Computed values

Task: estimate the r2SCAN+rVV10 result for HfCl4 adsorbed on a full inhibitor layer of bis(dimethylamino)dimethylsilane (bound by SiMe2(NMe2)2 → SiC4H12N* + C2H6N*; 1.3 per nm²) on clean distorted cubic-phase TaN(100) (1.54 nm² cell) (remark: its electronic state is in doubt; the ideal slab's distortion is peculiar to this cell).
Answer: shortest Cl–Ta distance between the molecule and the surface (Cl in the molecule, Ta in the surface) 2.62 Å, shortest Hf–N distance between the molecule and the surface (Hf in the molecule, N in the surface) 2.10 Å, precursor Hf height above the top non-hydrogen atom of the undisturbed layer -0.7 Å and sum of the Bader net atomic charges over the adsorbed molecule -0.31 e